Simulation summary

| formula | system | theory | remark | ¹¹⁵In quadrupolar coupling constant C_Q [MHz] | EFG asymmetry parameter η |
|---|---|---|---|---|---|
| amorphous InGaZnO4 | In atom (bonded to 5 O at 2.07 to 2.25 Å), defect-free, quenched sample 8 | DFT (r2SCAN) | such values missed their lab check, which had only other elements; a learned potential made the glass | -215 | 0.73 |